[r²SCAN] substitutional Sc on the Al site at the Σ5 (310)[001] symmetric tilt grain boundary in L1₂-ordered Al₃Sc, antisite on the Al sublattice, 2.5 Å from the boundary plane, areal density 1/1.06 nm⁻² (remark: not checked against measurements): segregation energy relative to a substitutional site in bulk Al₃Sc (negative = favorable segregation) = -0.70 eV